Task: estimate the Meep, on r²SCAN with the gap of HSE06 result for Cu2HgO4 (space group C2/m, no. 12).
Answer: 248 nm extinction ratio as a wire-grid polarizer 22.5 dB and transmittance of the wire-grid polariser at a wavelength of 248 nm 45 %

Q: What does Meep, on r²SCAN+U with the gap of HSE06 give for Sr2NiMoO6 (space group I4/m)?
A: The 248 nm extinction ratio as a wire-grid polarizer is 59.0 dB and the transmittance of the wire-grid polariser at a wavelength of 248 nm is 41 %.